Relaxed structures from a DFT study of Cu on Si's site at the Si core of the Frank partial of vacancy type in SiC (P63mc)

They can include metastable forms and reference structures, such as a clean host or a free molecule. Learned potentials proposed many of the starting structures, and made any amorphous part.

The defect in the dipole's cell (C360CuSi359, charge -1), relaxed in r2SCAN:
720
Lattice="15.9459 -19.0004 0.0069 16.0182 19.0004 0.1043 0 0 12.3107" pbc="T T T"
Si 21.267 -10.876 0.045
Si 19.472 -8.429 0.048
C 14.19 -6.491 0.049
C 21.252 -8.989 0.054
Si 24.794 -8.016 0.069
C 19.476 -6.545 0.07
C 24.791 -6.143 0.07
Si 15.976 -5.93 0.066
Si 21.23 -5.852 0.072
C 16.021 -4.061 0.1
C 21.241 -3.996 0.089
C 10.703 -3.711 0.066
Si 17.786 -3.438 0.105
Si 12.543 -3.338 0.1
C 26.444 -3.225 0.084
C 17.857 -1.566 0.141
Si 21.332 -0.923 0.118
C 8.989 2.869 0.118
C 19.486 3.415 0.142
Si 21.255 3.955 0.131
Si 16.03 4.057 0.146
C 10.689 5.613 0.115
Si 7.121 5.754 0.066
C 21.279 5.827 0.104
C 16.008 5.933 0.119
Si 12.457 6.385 0.117
Si 17.772 6.567 0.111
C 7.129 7.662 0.065
C 12.465 8.265 0.096
C 17.767 8.461 0.089
Si 10.658 8.699 0.087
Si 15.991 9.081 0.089
C 10.659 10.583 0.07
C 12.683 -1.512 0.182
Si 10.975 -0.869 0.232
Si 16.123 -0.936 0.154
C 16.115 0.931 0.184
C 21.231 0.905 0.226
Si 19.52 1.543 0.183
Si 14.383 1.552 0.202
C 14.289 3.413 0.158
Si 10.732 3.753 0.152
C 11.038 0.92 0.29
Si 9.219 1.027 0.396
Si 6.357 0.229 1.224
C 4.497 -0.358 1.346
C 7.996 -3.322 1.407
C 2.631 -2.903 1.446
Si 4.458 -2.308 1.419
Si 0.805 0.326 1.43
C 25.528 0.509 1.362
C 16.798 -16.75 1.472
C 18.626 -14.197 1.521
C 13.253 -14.025 1.504
Si 15.044 -13.48 1.515
Si 20.412 -13.513 1.548
C 15.048 -11.565 1.544
C 9.73 -11.117 1.52
Si 13.286 -10.829 1.537
C 7.943 -8.399 1.502
Si 11.511 -8.155 1.539
C 6.163 -5.682 1.477
Si 7.968 -5.231 1.463
C 30.922 -0.3 1.547
Si 27.322 0.548 1.501
C 6.353 2.288 1.48
Si 2.674 2.88 1.471
C 20.405 -11.584 1.574
Si 18.61 -10.992 1.562
C 18.597 -9.095 1.58
C 13.264 -8.936 1.555
C 23.923 -8.734 1.602
Si 16.828 -8.456 1.576
Si 22.119 -8.287 1.596
C 16.838 -6.568 1.602
C 22.118 -6.416 1.61
C 11.514 -6.271 1.556
Si 18.605 -5.934 1.612
Si 13.334 -5.835 1.59
Si 23.86 -5.658 1.602
C 18.636 -4.065 1.638
C 13.39 -3.985 1.635
C 23.827 -3.821 1.603
Si 15.175 -3.419 1.645
Si 20.391 -3.401 1.638
Si 9.813 -3.013 1.608
C 29.114 -2.919 1.574
Si 25.401 -2.801 1.601
Cu 24.001 -0.733 1.593
C 27.432 2.546 1.574
Si 29.226 3.046 1.582
Si 8.039 3.313 1.631
Si 23.886 3.743 1.583
C 8.032 5.225 1.617
C 23.937 5.606 1.599
Si 25.753 5.978 1.605
Si 9.778 6.108 1.645
Si 20.42 6.489 1.638
C 9.797 7.993 1.628
Si 7.982 8.387 1.606
C 15.119 8.429 1.632
C 20.419 8.377 1.62
Si 23.994 8.706 1.611
Si 13.325 8.955 1.63
Si 18.657 9.07 1.623
C 13.313 10.858 1.609
C 18.642 10.971 1.606
Si 11.504 11.329 1.604
Si 22.202 11.405 1.602
Si 16.859 11.634 1.605
C 11.485 13.255 1.593
C 16.843 13.556 1.586
Si 13.216 14.11 1.586
Si 18.64 14.171 1.578
Si 14.979 16.762 1.561
C 15.266 -1.555 1.691
C 20.475 -1.545 1.674
Si 13.542 -0.915 1.719
Si 18.725 -0.942 1.682
C 18.692 0.924 1.73
Si 16.958 1.559 1.72
C 11.677 3.325 1.702
C 22.105 3.304 1.668
C 16.893 3.438 1.688
Si 13.408 3.995 1.692
Si 18.644 4.047 1.679
C 13.369 5.848 1.66
C 18.641 5.925 1.652
Si 15.124 6.541 1.654
C 9.945 -1.18 1.799
C 13.56 0.928 1.751
Si 22.172 1.429 1.76
Si 11.823 1.51 1.804
C 8.76 -0.069 2.046
C 7.281 -0.562 2.611
Si 7.179 -2.514 2.901
Si 3.573 0.306 2.92
Si 24.689 1.136 2.871
C 14.069 -16.685 3.013
Si 15.891 -16.094 3.019
C 15.925 -14.168 3.05
Si 12.384 -13.309 3.047
Si 8.845 -7.86 3.041
C 8.829 -5.958 3.019
Si 5.312 -4.953 3.008
C 5.346 -3.008 2.969
C 1.731 -0.324 2.959
C 3.595 2.239 3.001
Si 5.409 2.911 3.027
Si 17.721 -13.552 3.064
C 17.722 -11.634 3.094
C 12.382 -11.393 3.072
Si 15.946 -10.967 3.088
Si 21.267 -10.877 3.121
Si 10.635 -10.583 3.061
C 15.935 -9.074 3.109
C 21.252 -8.989 3.128
C 10.598 -8.688 3.071
Si 14.176 -8.369 3.101
Si 19.471 -8.43 3.126
Si 24.794 -8.018 3.138
C 14.19 -6.491 3.126
C 19.475 -6.547 3.148
C 24.791 -6.144 3.135
Si 15.977 -5.93 3.144
Si 10.657 -5.577 3.094
Si 26.493 -5.21 3.123
C 10.703 -3.712 3.143
C 26.448 -3.231 3.109
Si 28.166 -2.295 3.105
C 28.137 -0.257 3.072
Si 30 0.361 3.092
C 24.697 3.007 3.099
Si 26.561 3.294 3.113
C 5.388 4.875 3.08
C 26.599 5.224 3.142
Si 7.12 5.754 3.143
Si 23.08 6.302 3.14
C 7.129 7.662 3.142
C 23.079 8.184 3.148
C 10.659 10.583 3.142
C 21.304 10.836 3.143
C 15.973 10.985 3.147
Si 14.173 11.565 3.143
Si 19.539 11.58 3.141
C 14.147 13.504 3.125
C 19.528 13.502 3.121
Si 15.93 14.191 3.121
C 15.909 16.119 3.101
Si 17.732 16.751 3.088
Si 21.229 -5.856 3.153
C 16.021 -4.061 3.178
C 21.24 -4.002 3.174
Si 17.787 -3.438 3.183
Si 12.542 -3.338 3.178
Si 22.974 -3.284 3.157
C 17.859 -1.566 3.218
C 23.085 -1.453 3.233
Si 16.124 -0.936 3.23
Si 21.345 -0.931 3.234
C 8.988 2.869 3.196
C 14.291 3.413 3.235
C 19.496 3.413 3.22
Si 10.732 3.753 3.229
Si 21.262 3.952 3.205
Si 16.032 4.057 3.223
C 10.689 5.612 3.192
C 21.282 5.823 3.175
C 16.009 5.932 3.196
Si 12.457 6.385 3.194
Si 17.772 6.566 3.187
C 12.465 8.265 3.173
C 17.767 8.461 3.166
Si 10.658 8.699 3.163
Si 21.324 8.941 3.154
Si 15.991 9.081 3.167
C 12.682 -1.512 3.259
Si 10.974 -0.869 3.309
C 16.119 0.93 3.259
C 21.312 0.907 3.33
Si 19.561 1.542 3.269
Si 14.385 1.552 3.278
C 11.037 0.92 3.368
Si 9.219 1.027 3.474
Si 6.357 0.229 4.301
C 4.497 -0.359 4.424
Si 7.968 -5.231 4.54
C 7.995 -3.323 4.484
C 2.631 -2.904 4.524
Si 4.458 -2.309 4.497
Si 0.804 0.324 4.511
C 25.326 0.41 4.506
Si 2.673 2.879 4.55
C 16.797 -16.751 4.552
C 18.625 -14.198 4.599
C 13.24 -14.041 4.582
Si 15.037 -13.489 4.592
Si 20.411 -13.514 4.626
C 15.044 -11.571 4.62
C 9.731 -11.113 4.598
Si 18.61 -10.993 4.64
Si 13.285 -10.829 4.614
C 13.264 -8.936 4.632
C 7.943 -8.399 4.579
Si 11.511 -8.155 4.616
C 11.514 -6.271 4.633
C 6.163 -5.682 4.555
C 29.11 -2.924 4.648
C 30.92 -0.303 4.631
Si 27.231 0.514 4.592
C 6.353 2.287 4.557
Si 14.977 16.759 4.638
C 20.405 -11.584 4.651
C 18.597 -9.095 4.659
C 23.925 -8.736 4.677
Si 16.828 -8.456 4.655
Si 22.116 -8.298 4.674
C 16.838 -6.569 4.68
C 22.113 -6.435 4.688
Si 18.605 -5.935 4.689
Si 13.334 -5.835 4.667
Si 23.86 -5.702 4.685
C 18.634 -4.066 4.717
C 13.389 -3.986 4.712
C 23.839 -3.896 4.687
Si 15.174 -3.419 4.722
Si 20.385 -3.402 4.717
Si 9.813 -3.013 4.685
Si 25.476 -2.954 4.692
Si 24.191 -1.107 4.652
C 27.384 2.509 4.652
Si 29.201 3.022 4.659
Si 8.039 3.313 4.708
Si 23.885 3.759 4.658
C 8.032 5.224 4.695
C 23.939 5.616 4.667
C 13.37 5.847 4.736
C 18.642 5.925 4.728
Si 25.756 5.984 4.683
Si 9.778 6.107 4.722
Si 15.125 6.541 4.731
Si 20.421 6.489 4.713
C 9.799 7.992 4.705
Si 7.983 8.386 4.682
C 15.12 8.429 4.709
C 20.419 8.377 4.696
Si 23.995 8.707 4.687
Si 13.326 8.954 4.707
Si 18.657 9.07 4.7
C 13.313 10.857 4.685
C 18.642 10.971 4.683
Si 11.503 11.325 4.674
Si 22.202 11.405 4.68
Si 16.858 11.633 4.682
C 11.483 13.253 4.655
C 16.842 13.555 4.663
Si 13.214 14.105 4.66
Si 18.639 14.171 4.655
C 15.265 -1.555 4.767
C 20.455 -1.544 4.765
Si 13.541 -0.915 4.795
Si 18.713 -0.94 4.765
C 13.56 0.928 4.826
C 18.699 0.926 4.801
Si 16.96 1.561 4.792
C 11.676 3.325 4.779
C 22.097 3.337 4.759
C 16.894 3.438 4.764
Si 13.408 3.994 4.768
Si 18.646 4.047 4.756
C 9.944 -1.18 4.877
Si 11.823 1.51 4.88
Si 22.184 1.489 4.93
C 8.76 -0.069 5.123
C 7.281 -0.562 5.689
Si 24.499 1.253 5.948
C 5.346 -3.008 6.046
Si 7.179 -2.515 5.978
C 1.731 -0.325 6.038
Si 3.573 0.305 5.998
C 14.053 -16.694 6.091
Si 15.882 -16.099 6.096
C 15.92 -14.173 6.127
Si 17.718 -13.555 6.141
Si 12.385 -13.305 6.125
C 12.385 -11.39 6.15
Si 10.636 -10.581 6.139
C 10.598 -8.687 6.149
Si 8.845 -7.86 6.119
C 8.829 -5.958 6.097
Si 5.312 -4.954 6.086
C 28.087 -0.275 6.148
C 3.594 2.238 6.079
Si 5.409 2.91 6.105
C 17.72 -11.636 6.171
Si 15.943 -10.971 6.165
Si 21.266 -10.88 6.2
C 15.934 -9.076 6.186
C 21.252 -8.994 6.208
Si 14.175 -8.37 6.178
Si 19.472 -8.432 6.204
Si 24.798 -8.031 6.221
C 14.19 -6.492 6.204
C 19.476 -6.546 6.226
C 24.8 -6.166 6.221
Si 15.976 -5.931 6.222
Si 21.232 -5.861 6.229
Si 10.656 -5.577 6.172
Si 26.516 -5.248 6.217
C 21.244 -3.999 6.249
C 10.703 -3.712 6.22
Si 22.985 -3.312 6.223
C 26.494 -3.325 6.215
Si 28.162 -2.328 6.19
C 23.139 -1.421 6.225
Si 29.976 0.353 6.167
C 24.708 3.077 6.184
Si 26.552 3.311 6.198
C 5.388 4.875 6.158
C 26.607 5.236 6.218
Si 7.121 5.753 6.221
Si 23.08 6.306 6.218
C 7.13 7.661 6.219
C 23.079 8.187 6.224
C 17.768 8.461 6.243
Si 10.662 8.695 6.24
Si 21.323 8.942 6.232
Si 15.992 9.08 6.244
C 10.665 10.577 6.22
C 21.304 10.836 6.221
C 15.973 10.984 6.224
Si 14.172 11.561 6.221
Si 19.539 11.58 6.219
C 14.144 13.501 6.203
C 19.528 13.502 6.199
Si 15.928 14.189 6.199
C 15.907 16.117 6.179
Si 17.731 16.749 6.166
C 16.019 -4.061 6.256
Si 17.783 -3.438 6.26
Si 12.542 -3.338 6.255
C 17.85 -1.566 6.297
C 12.681 -1.512 6.335
Si 16.118 -0.935 6.308
Si 21.342 -0.921 6.301
C 16.116 0.931 6.331
C 8.988 2.869 6.273
C 14.29 3.413 6.311
C 19.491 3.416 6.3
Si 10.732 3.752 6.306
Si 21.253 3.972 6.292
Si 16.031 4.057 6.299
C 10.689 5.612 6.269
C 21.279 5.836 6.256
C 16.009 5.932 6.272
Si 12.458 6.383 6.271
Si 17.773 6.567 6.264
C 12.469 8.262 6.25
Si 10.974 -0.869 6.386
C 11.037 0.92 6.444
C 21.268 0.91 6.426
Si 19.535 1.544 6.356
Si 14.383 1.552 6.352
Si 9.219 1.027 6.551
Si 6.358 0.228 7.378
C 4.499 -0.359 7.502
C 16.792 -16.754 7.628
C 6.163 -5.682 7.632
Si 7.968 -5.231 7.618
C 7.996 -3.323 7.562
C 2.63 -2.905 7.602
Si 4.458 -2.309 7.574
Si 0.798 0.323 7.586
C 25.255 0.455 7.555
C 6.353 2.287 7.635
Si 2.671 2.878 7.626
C 18.623 -14.2 7.676
C 13.238 -14.042 7.66
Si 15.035 -13.491 7.671
Si 20.41 -13.515 7.704
C 15.044 -11.572 7.699
C 20.404 -11.586 7.73
C 9.732 -11.111 7.675
Si 18.609 -10.995 7.717
Si 13.286 -10.828 7.693
C 18.597 -9.096 7.736
C 13.264 -8.935 7.71
Si 16.828 -8.457 7.732
C 7.943 -8.399 7.658
Si 11.511 -8.155 7.694
C 11.514 -6.271 7.711
Si 13.333 -5.835 7.745
C 29.114 -2.931 7.731
Si 24.209 -1.102 7.716
C 30.908 -0.307 7.704
Si 27.186 0.523 7.662
C 27.373 2.512 7.729
Si 29.193 3.02 7.738
Si 23.883 3.777 7.744
C 23.937 5.629 7.75
C 16.84 13.555 7.741
Si 13.215 14.096 7.742
Si 18.638 14.17 7.733
Si 14.975 16.755 7.717
C 23.925 -8.742 7.758
Si 22.117 -8.3 7.752
C 16.838 -6.569 7.757
C 22.114 -6.436 7.766
Si 18.604 -5.936 7.767
Si 23.863 -5.706 7.76
C 18.634 -4.066 7.793
C 13.388 -3.986 7.79
C 23.841 -3.892 7.76
Si 15.172 -3.419 7.8
Si 20.386 -3.405 7.793
Si 9.813 -3.013 7.763
Si 25.489 -2.965 7.755
C 15.26 -1.554 7.844
C 20.465 -1.549 7.826
Si 18.712 -0.94 7.836
Si 8.039 3.313 7.786
C 22.094 3.346 7.835
C 16.89 3.439 7.842
Si 13.408 3.994 7.846
Si 18.64 4.05 7.835
C 8.032 5.225 7.773
C 13.37 5.847 7.814
C 18.641 5.928 7.807
Si 25.757 5.988 7.762
Si 9.779 6.107 7.8
Si 15.126 6.539 7.809
Si 20.419 6.495 7.794
C 9.8 7.992 7.783
Si 7.984 8.383 7.762
C 15.123 8.426 7.787
C 20.419 8.381 7.775
Si 23.995 8.707 7.766
Si 13.329 8.95 7.785
Si 18.657 9.071 7.778
C 13.318 10.85 7.765
C 18.641 10.972 7.761
Si 11.509 11.313 7.76
Si 22.201 11.405 7.758
Si 16.857 11.633 7.76
C 11.494 13.226 7.751
Si 13.538 -0.914 7.872
C 13.559 0.928 7.902
C 18.675 0.925 7.879
Si 16.946 1.561 7.87
C 11.676 3.326 7.857
C 9.945 -1.18 7.955
Si 11.822 1.51 7.957
Si 22.154 1.496 8.013
C 8.761 -0.069 8.201
C 7.281 -0.562 8.767
C 5.346 -3.008 9.124
Si 7.179 -2.514 9.056
C 1.731 -0.326 9.111
Si 3.573 0.305 9.073
Si 24.461 1.256 9.065
C 14.051 -16.694 9.167
Si 15.881 -16.099 9.173
C 15.919 -14.173 9.205
Si 17.717 -13.555 9.219
Si 12.384 -13.306 9.204
C 17.72 -11.636 9.249
C 12.385 -11.39 9.227
Si 15.943 -10.971 9.243
Si 10.636 -10.581 9.218
C 10.598 -8.687 9.227
Si 8.844 -7.86 9.197
C 8.829 -5.958 9.175
Si 10.656 -5.577 9.25
Si 5.312 -4.954 9.164
C 28.074 -0.273 9.215
Si 29.97 0.354 9.239
C 3.595 2.238 9.156
Si 5.409 2.91 9.182
C 5.388 4.875 9.235
Si 17.731 16.749 9.243
Si 21.266 -10.88 9.277
C 15.934 -9.076 9.264
C 21.252 -8.993 9.285
Si 14.175 -8.37 9.256
Si 19.472 -8.431 9.281
Si 24.797 -8.029 9.3
C 14.189 -6.492 9.282
C 19.476 -6.546 9.303
C 24.798 -6.163 9.3
Si 15.975 -5.931 9.299
Si 21.232 -5.86 9.307
Si 26.514 -5.244 9.297
C 16.018 -4.061 9.333
C 21.243 -3.999 9.323
C 10.703 -3.712 9.298
Si 17.782 -3.438 9.337
Si 12.542 -3.338 9.333
Si 22.983 -3.308 9.296
C 26.49 -3.322 9.292
Si 28.157 -2.325 9.266
C 23.133 -1.419 9.253
C 24.704 3.079 9.265
Si 26.546 3.308 9.28
C 26.606 5.235 9.297
C 10.689 5.612 9.348
Si 7.121 5.753 9.299
C 21.277 5.837 9.336
Si 23.079 6.306 9.302
Si 12.458 6.383 9.35
Si 17.772 6.568 9.343
C 7.13 7.661 9.298
C 23.079 8.187 9.305
C 12.468 8.262 9.329
C 17.768 8.462 9.322
Si 10.661 8.695 9.321
Si 21.323 8.942 9.312
Si 15.992 9.08 9.322
C 10.664 10.578 9.304
C 21.304 10.837 9.299
C 15.973 10.984 9.303
Si 14.172 11.561 9.301
Si 19.538 11.58 9.297
C 14.144 13.501 9.285
C 19.528 13.502 9.276
Si 15.928 14.189 9.278
C 15.907 16.117 9.257
C 17.846 -1.567 9.367
C 12.682 -1.511 9.415
Si 16.116 -0.935 9.382
Si 21.333 -0.92 9.368
C 16.108 0.931 9.411
Si 19.515 1.543 9.429
Si 14.379 1.552 9.431
C 8.989 2.869 9.351
C 14.288 3.414 9.39
C 19.486 3.417 9.377
Si 10.732 3.752 9.384
Si 21.25 3.971 9.372
Si 16.029 4.058 9.378
C 16.008 5.933 9.352
Si 10.974 -0.869 9.464
C 11.038 0.92 9.523
C 21.23 0.906 9.489
Si 9.219 1.027 9.629
Si 6.357 0.229 10.456
C 7.996 -3.322 10.64
C 4.498 -0.358 10.579
C 25.275 0.432 10.628
C 16.797 -16.752 10.704
C 13.239 -14.042 10.737
Si 15.036 -13.49 10.749
C 7.943 -8.399 10.736
C 6.163 -5.682 10.71
Si 7.968 -5.231 10.696
C 2.631 -2.904 10.679
Si 4.458 -2.309 10.652
Si 0.804 0.324 10.659
Si 27.199 0.516 10.744
C 6.353 2.287 10.712
Si 2.673 2.879 10.703
C 18.625 -14.198 10.753
Si 20.411 -13.514 10.781
C 15.044 -11.571 10.777
C 20.405 -11.584 10.808
C 9.731 -11.113 10.753
Si 18.61 -10.993 10.795
Si 13.285 -10.828 10.77
C 18.597 -9.095 10.813
C 13.264 -8.935 10.788
C 23.925 -8.736 10.838
Si 16.828 -8.456 10.809
Si 22.117 -8.296 10.829
Si 11.511 -8.155 10.772
C 16.837 -6.569 10.834
C 22.113 -6.432 10.843
C 11.514 -6.271 10.789
Si 18.604 -5.936 10.844
Si 13.334 -5.835 10.823
Si 23.858 -5.694 10.836
C 23.836 -3.885 10.835
Si 9.813 -3.013 10.841
Si 25.469 -2.935 10.819
C 29.109 -2.924 10.812
Si 24.167 -1.086 10.785
C 30.92 -0.304 10.772
C 27.377 2.507 10.808
Si 29.196 3.02 10.817
Si 23.88 3.757 10.828
C 23.937 5.617 10.833
Si 25.755 5.983 10.84
Si 7.983 8.386 10.84
Si 23.995 8.706 10.845
C 13.313 10.857 10.844
C 18.642 10.971 10.84
Si 11.503 11.327 10.846
Si 22.202 11.405 10.836
Si 16.858 11.633 10.838
C 11.483 13.255 10.844
C 16.842 13.555 10.819
Si 13.214 14.106 10.823
Si 18.639 14.171 10.811
Si 14.976 16.759 10.794
C 18.632 -4.067 10.869
C 13.389 -3.985 10.868
Si 15.174 -3.419 10.878
Si 20.382 -3.402 10.869
C 15.265 -1.554 10.923
C 20.444 -1.549 10.89
Si 18.704 -0.939 10.908
Si 16.941 1.561 10.949
Si 8.039 3.313 10.864
C 11.676 3.326 10.935
C 22.092 3.334 10.905
C 16.888 3.44 10.92
Si 13.408 3.995 10.925
Si 18.639 4.05 10.912
C 8.032 5.224 10.851
C 13.37 5.847 10.893
C 18.64 5.928 10.885
Si 9.779 6.107 10.878
Si 15.125 6.541 10.887
Si 20.419 6.492 10.874
C 9.799 7.992 10.862
C 15.12 8.429 10.866
C 20.419 8.379 10.855
Si 13.326 8.954 10.863
Si 18.657 9.071 10.857
C 9.945 -1.18 11.033
Si 13.542 -0.914 10.952
C 13.56 0.928 10.983
C 18.663 0.925 10.956
Si 11.823 1.51 11.037
Si 22.17 1.47 11.041
C 8.761 -0.069 11.279
C 7.281 -0.562 11.845
Si 7.179 -2.514 12.134
C 14.068 -16.686 12.242
Si 15.89 -16.094 12.249
Si 5.312 -4.953 12.241
C 5.346 -3.007 12.202
C 1.731 -0.324 12.189
Si 3.573 0.306 12.151
Si 24.558 1.179 12.184
C 3.595 2.239 12.233
C 15.925 -14.169 12.282
Si 17.72 -13.553 12.296
Si 12.384 -13.306 12.281
C 17.721 -11.634 12.327
C 12.384 -11.391 12.305
Si 15.945 -10.968 12.32
Si 10.635 -10.583 12.295
C 15.935 -9.074 12.341
C 10.598 -8.688 12.305
Si 14.176 -8.369 12.334
Si 8.845 -7.86 12.275
C 8.829 -5.958 12.253
Si 10.657 -5.577 12.328
Si 28.165 -2.292 12.348
C 23.077 -1.423 12.257
C 28.143 -0.262 12.283
Si 30 0.359 12.308
Si 5.409 2.911 12.26
C 5.388 4.875 12.313
C 15.909 16.119 12.334
Si 17.732 16.751 12.32
Si 26.491 -5.206 12.388
Si 22.973 -3.264 12.365
C 24.705 3.043 12.351
Si 26.556 3.297 12.361
C 26.604 5.229 12.373
Si 23.079 6.299 12.38
C 23.079 8.183 12.383
Si 21.324 8.941 12.389
C 21.304 10.836 12.377
C 15.972 10.985 12.381
Si 14.173 11.565 12.378
Si 19.539 11.58 12.375
C 14.147 13.505 12.362
C 19.529 13.502 12.354
Si 15.929 14.191 12.355
